First-principles data

- MgPtZn (Imma, no. 74): PBEsol computed bandgap 0.00 eV
- Ga₃NAs₂ (Imm2, no. 44): PBE+D3 computed bandgap 0.00 eV
- CsSnI₂Br (Imma, no. 74), Imma order: PBEsol (remark: doubtful: the gap is so narrow that the bands may be crossed or inverted) computed bandgap 0.09 eV; vs measured: CsSnI2Br (phase not stated): optical gap = 1.37 eV (Tauc plot)
- ErRh3C (Pm-3m): r2SCAN computed bandgap 0.00 eV
- TaSTe (F4̄3m, no. 216): PBE computed bandgap 0.00 eV
- AgAl₃ (P4/mmm, no. 123), -3% biaxial strain in the (001) plane: PBEsol computed bandgap 0.00 eV
- InAlO3 (P63/mmc): rev-vdW-DF2 computed bandgap 2.31 eV
- wurtzite CdS (P6₃mc, no. 186): HSE06+D3(BJ) computed bandgap 2.28 eV; vs measured: band gap = 2.4 eV (295 K)
- 2H-AlN, -0.8% biaxial strain in the (10-10) plane: GLLB-SC computed bandgap 6.52 eV; vs measured: unstrained AlN (wurtzite, P63mc): band gap = 6.2 eV (298 K)
- Y2FeCo3B4 (C222): LDA computed bandgap 0.00 eV
- SnSi3O8 (C2): PBE0 computed bandgap 6.05 eV
- CdZn₃S₂Se₂ (R3m, no. 160): HSE06 computed bandgap 2.39 eV